Calculated properties

With DFT (r2SCAN), we obtain for intermetallic Ta6GaSn (P-6m2, #187) an electronic DOS in a window of about ±0.2 eV centered on the Fermi energy of 1.061 states/eV per atom. With DFT (PBEsol), we obtain for B2 CoAl (Pm-3m) an electronic DOS in a window of about ±0.2 eV centered on the Fermi energy of 0.442 states/eV per atom and a ⟨v_F⟩ of 3.137 10⁵ m/s. With DFT (PBE), we obtain for the chromium aluminum niobium selenide Cr2AlNbSe6 (R3, #146) (ε_biax = +1.5% in the (0001) plane, all other strains zero) an electronic DOS in a window of about ±0.2 eV centered on the Fermi energy of 0.328 states/eV per atom, a near-E_F spin polarization of -52.80 % and a highest spin moment of any atom of 3.145 μ_B. In the lab, AuMn (phase not stated) shows an ordered moment of 4.6 μB (for Mn, neutron diffraction). With DFT (PBEsol), we obtain for intermetallic AuMn (Pm-3m, #221) (remark: not the ground state) an electronic DOS in a window of about ±0.2 eV centered on the Fermi energy of 0.638 states/eV per atom, a ⟨v_F⟩ of 5.827 10⁵ m/s, a near-E_F spin polarization of -50.38 %, a highest spin moment of any atom of 3.808 μ_B, a Drude plasma energy ħω_p averaged over directions of 7.123 eV and a directionally averaged resistivity–mean free path product of 7.811 10⁻¹⁶ Ω m². With DFT (PBEsol), we obtain for Ag3Cu3Sn2 (Pmm2) (+2% biaxial strain in the (001) plane, other dimensions held) an electronic DOS in a window of about ±0.2 eV centered on the Fermi energy of 0.275 states/eV per atom and a mean in-plane stress (negative in compression) of 4.170 GPa. Calculations on the zirconium platinum selenide ZrPt2Se6 (P-3m1, #164) (using the TiPt2Se6 cell parameters) with PBE+D3(BJ) yield an electronic DOS in a window of about ±0.2 eV centered on the Fermi energy of 0.160 states/eV per atom. With DFT (r2SCAN), we obtain for In2BAl2As5 (R3m) (remark: doubtful) an electronic DOS in a window of about ±0.2 eV centered on the Fermi energy of 0.024 states/eV per atom. With DFT (PBE), we obtain for intermetallic Ta6PtAl (Pm-3, #200) (using the Mo6PtAl cell parameters) an electronic DOS in a window of about ±0.2 eV centered on the Fermi energy of 1.131 states/eV per atom. Calculations on intermetallic Fe2Co3Ni3 (P4mm, #99) with LAK yield an electronic DOS in a window of about ±0.2 eV centered on the Fermi energy of 0.616 states/eV per atom, a near-E_F spin polarization of -61.89 % and a highest spin moment of any atom of 3.192 μ_B. With DFT (PBE), we obtain for Hf2Ti3N5 (R-3m) (-1% biaxial strain in the (0001) plane) an electronic DOS in a window of about ±0.2 eV centered on the Fermi energy of 0.388 states/eV per atom, an energy difference ΔE with respect to the unstrained lattice of 3.416 meV per atom and a mean in-plane stress (negative in compression) of -5.041 GPa. With revPBE+D3(BJ), we obtain for Ga4AsSb3 (P-43m, #215) (remark: doubtful) an electronic DOS in a window of about ±0.2 eV centered on the Fermi energy of 0.015 states/eV per atom. Calculations on intermetallic AgIn (R-3m, #166) ((0001) in-plane biaxial strain of +2%) with DFT (PBEsol) yield an electronic DOS in a window of about ±0.2 eV centered on the Fermi energy of 0.362 states/eV per atom and a mean in-plane stress (negative in compression) of 1.895 GPa.